Simulation summary

1. trigonal Hf2ZrSeTe5 (P3m1), under an applied pressure of 8 GPa: DFT (LDA) average DOS within approximately ±0.2 eV of the Fermi level 0.362 states/eV per atom
2. cubic YRu (Pm-3m): WC average DOS within approximately ±0.2 eV of the Fermi level 0.970 states/eV per atom, Fermi velocity averaged over the Fermi surface 5.119 10⁵ m/s, ħω_p (directional average) 6.874 eV, direction-averaged resistivity scaling figure of merit (ρ0λ) 7.601 10⁻¹⁶ Ω m²
3. orthorhombic Sr2CaAu (Amm2): LDA+SOC average DOS within approximately ±0.2 eV of the Fermi level 0.704 states/eV per atom, Fermi velocity averaged over the Fermi surface 3.263 10⁵ m/s
4. hexagonal Pd2Ge (P-62m): HSE12s average DOS within approximately ±0.2 eV of the Fermi level 0.190 states/eV per atom
5. tetragonal ZrRh2Au (P4/mmm), cell parameters taken from ZrRh2Cu: DFT-HSE06 average DOS within approximately ±0.2 eV of the Fermi level 0.622 states/eV per atom, Fermi velocity averaged over the Fermi surface 4.173 10⁵ m/s
6. orthorhombic PdNiAuIn (Pmmm), (001) biaxial strain, ε∥ = -3%, ε⊥ = 0: HSE03 average DOS within approximately ±0.2 eV of the Fermi level 0.186 states/eV per atom, elastic strain energy 32.33 meV atom⁻¹, average in-plane stress (tensile positive) -12.15 GPa
7. cubic TiTa2Ru (F-43m), under an applied pressure of 9 GPa: GW (G0W0 from PBEsol) average DOS within approximately ±0.2 eV of the Fermi level 0.986 states/eV per atom, Fermi velocity averaged over the Fermi surface 4.543 10⁵ m/s
8. rhombohedral SrMg2Cu (R3m): DFT-HSE06 average DOS within approximately ±0.2 eV of the Fermi level 0.578 states/eV per atom, Fermi velocity averaged over the Fermi surface 6.496 10⁵ m/s
9. cubic MnIrCoGe (F-43m), under an applied pressure of 3 GPa: DFT-PBEsol average DOS within approximately ±0.2 eV of the Fermi level 0.267 states/eV per atom, Fermi velocity averaged over the Fermi surface 5.690 10⁵ m/s, electron spin polarization in an energy window around EF 96.57 %, largest local spin magnetic moment μ_spin 3.278 μB
10. tetragonal Au5GaSb (P4/mmm): DFT-r2SCAN average DOS within approximately ±0.2 eV of the Fermi level 0.256 states/eV per atom
11. tetragonal Ta2Si (I4/mcm), (110) biaxial strain, ε∥ = +2.4%, ε⊥ = 0: DFT-HSE06 average DOS within approximately ±0.2 eV of the Fermi level 0.400 states/eV per atom, elastic strain energy 29.41 meV atom⁻¹, average in-plane stress (tensile positive) 11.49 GPa
12. TaPt2SSe5 (P3m1), +0.8% biaxial strain in the (0001) plane: rVV10 average DOS within approximately ±0.2 eV of the Fermi level 0.316 states/eV per atom, elastic strain energy 1.349 meV atom⁻¹, average in-plane stress (tensile positive) 1.142 GPa
13. orthorhombic AgAu (Pmma), cell parameters taken from PdAu: N12 average DOS within approximately ±0.2 eV of the Fermi level 0.248 states/eV per atom, Fermi velocity averaged over the Fermi surface 12.10 10⁵ m/s
14. NaMgAgF6 (P312): TASK (remark: doubtful: a missing or small moment may come from starting with too little spin, or none) average DOS within approximately ±0.2 eV of the Fermi level 1.165 states/eV per atom
15. rhombohedral Si3C (R3m), under an applied pressure of 10 GPa: DFT-HSE06 (remark: doubtful: the result may owe much to the strain of another method's geometry) average DOS within approximately ±0.2 eV of the Fermi level 0.178 states/eV per atom, Fermi velocity averaged over the Fermi surface 9.149 10⁵ m/s
16. tetragonal Au2AgAl (P4/mmm): DFT-PBEsol average DOS within approximately ±0.2 eV of the Fermi level 0.268 states/eV per atom, shear modulus (VRH average) 29.58 GPa, aggregate Young's modulus Y (VRH) 82.93 GPa, elastic modulus C11 158.1 GPa, elastic modulus C12 134.6 GPa, elastic modulus C13 132.7 GPa
17. cubic CoInSb (F-43m): MS1 average DOS within approximately ±0.2 eV of the Fermi level 0.620 states/eV per atom, Fermi velocity averaged over the Fermi surface 5.174 10⁵ m/s
18. VMoN (P4/nmm), on the lattice of NbMoN: MS-B86bl average DOS within approximately ±0.2 eV of the Fermi level 0.624 states/eV per atom
19. orthorhombic TaTiN2 (Pmn2_1), cell parameters taken from TaWN2: rMS-RPBEl average DOS within approximately ±0.2 eV of the Fermi level 0.612 states/eV per atom
20. monoclinic In2C3 (C2/m): optPBE-vdW average DOS within approximately ±0.2 eV of the Fermi level 0.130 states/eV per atom
21. cubic Ir7Ga (Fm-3m): DFT-HSE06 average DOS within approximately ±0.2 eV of the Fermi level 0.722 states/eV per atom
22. tetragonal CaGe2Ir2 (I4/mmm): optB88-vdW average DOS within approximately ±0.2 eV of the Fermi level 0.682 states/eV per atom
23. Mg2GaSn (I4/mmm), on the lattice of Mg2AlSn: DFT (LDA) average DOS within approximately ±0.2 eV of the Fermi level 0.400 states/eV per atom, Fermi velocity averaged over the Fermi surface 12.86 10⁵ m/s
24. CdSnTe2 (R-3m): DFT (LDA) average DOS within approximately ±0.2 eV of the Fermi level 0.187 states/eV per atom
25. orthorhombic Ti2Pb (Cmcm): LDA (VWN) average DOS within approximately ±0.2 eV of the Fermi level 1.248 states/eV per atom
26. tetragonal ZrRuAg2 (P4/mmm): DFT-HSE06 average DOS within approximately ±0.2 eV of the Fermi level 0.096 states/eV per atom
27. cubic ScTiW4 (F-43m), cell parameters taken from ScTiFe4: r2SCAN+rVV10 average DOS within approximately ±0.2 eV of the Fermi level 0.480 states/eV per atom
28. orthorhombic BaCa (Cmmm): DFT (LDA) average DOS within approximately ±0.2 eV of the Fermi level 1.178 states/eV per atom, Fermi velocity averaged over the Fermi surface 3.311 10⁵ m/s
29. MgAs2 (P21/m): DFT-HSE06 average DOS within approximately ±0.2 eV of the Fermi level 0.133 states/eV per atom
30. orthorhombic MnInNO (Pmc2_1), cell parameters taken from MgInNO: DFT (LDA) average DOS within approximately ±0.2 eV of the Fermi level 0.180 states/eV per atom, electron spin polarization in an energy window around EF 55.17 %, largest local spin magnetic moment μ_spin 4.147 μB
31. HfTaB4 (P6/mmm): TPSS average DOS within approximately ±0.2 eV of the Fermi level 0.216 states/eV per atom
32. tetragonal SrHg3Ga (I4mm), uniaxially strained by +1.5% along [100], zero transverse strain: DFT-HSE06 average DOS within approximately ±0.2 eV of the Fermi level 0.382 states/eV per atom, elastic strain energy 1.413 meV atom⁻¹, σ (uniaxial, tension positive) 1.100 GPa